At the r2SCAN+rVV10//rev-vdW-DF2 level, the reaction RhCl2* + H* → RhCl* + HCl* on Rh(111) (remark: this method puts whole depositions too far uphill; the slab's lower magnetic state isn't used) shows a reaction energy with each species adsorbed separately of 1.89 eV.

According to r2SCAN, an O atom (bonded to 2 In, 1 Ga and 1 Zn; 3.75 Å from the defect) at interstitial H (charge -1; as a hydroxyl; nearest metals In at 2.3 Å, Ga at 2.5 Å, In at 2.5 Å, Ga at 2.8 Å and Zn at 3.0 Å) in amorphous InGaZnO4 (cooled at 3 K/ps) (remark: not checked against measurements; a learned potential made the glass; metals trap two of the electrons, and in HSE06 such forms are almost never as stable as charge +1; without the cell's charged background, about 0.2 eV higher per unit of positive charge; with the core hole its sign may differ) has a ΔEB(O 1s, initial state) with respect to the pristine-film O average of -0.19 eV and a ΔEB(O 1s, initial state) with respect to the same site in the defect-free cell of 0.37 eV.

At the CCSD(T)//ωB97X-D3(BJ) level, the gas-phase ion-pair formation e⁻ + GeH2(NHMe2) → GeH(NHMe2)⁺ + H⁻ + e⁻ (remark: not checked against measurements) shows a thermochemical onset at 0 K of 8.39 eV.

According to r2SCAN, layered hexagonal (held flat) Al0.67Sc0.33N with Mg on 18.8% of the cation sites and compensating vacancies on 6.25% of the N sites (stress-free, one quasi-random Al23Sc16Mg9N45 cell) (remark: not checked against measurements) has a cell length a of 3.517 angstrom and a unit-cell dimension along the c axis of 4.289 angstrom.

According to PBEsol + Boltzmann transport with a constant mean free path, La2NiGa10 (I4/mmm) (crystal structure from r2SCAN) (remark: not checked against measurements) has a Δρ⊥/ρ0 (orbital, averaged over three axes, Bλ = 100 T·nm) of 8.5 %, a Δρ⊥/ρ0 (orbital, averaged over three axes, Bλ = 1000 T·nm) of 170 %, an orbital Δρ/ρ (B ∥ I, three-axis average, Bℓ = 100 T nm) of 4.0 % and an orbital Δρ/ρ (B ∥ I, three-axis average, Bℓ = 1000 T nm) of 36 %.

According to PBE0-D3(BJ)//ωB97X-D3(BJ), the gas-phase ion-pair process e⁻ + IrCl(PF3) → IrCl⁺ + PF3⁻ + e⁻ (remark: not checked against measurements) has a thermochemical onset at 0 K of 11.72 eV.

According to r2SCAN, TiN (Fm-3m) (in biaxial tension in (110), equal strains in the plane, free along its normal) (remark: run without spin, though a magnetic state lies lower at the highest stress; past the first instability in r2SCAN) has an interatomic distance of the most elongated Ti-N neighbor pair at 22% applied biaxial strain of 2.581 angstrom, an interatomic distance of the most elongated Ti-N neighbor pair at 24% applied biaxial strain of 2.623 angstrom, an interatomic distance of the most elongated Ti-N neighbor pair at 26% applied biaxial strain of 2.666 angstrom and an interatomic distance of the most elongated Ti-N neighbor pair at 28% applied biaxial strain of 2.708 angstrom.

According to PBEsol ΔSCF on r2SCAN+rVV10 geometries, a surface Mo atom (bonded to 10 Mo, and to I of the adsorbate; level with the adsorbate-free surface's top heavy atom; one of 3 alike) beside reacted HI (split into I (on Mo) and H (on Mo)) on adsorbate-free Mo (110) facet (adsorbed at an areal density of 0.89/nm²) (remark: its lab check passed, but had no case like this; other products may be lower) has a Mo 3d5/2 core-level binding energy (CLBE, Fermi-level reference, aligned to one measured peak) of 227.67 eV and a Mo 3d5/2 binding energy shift relative to the substrate peak of -0.23 eV.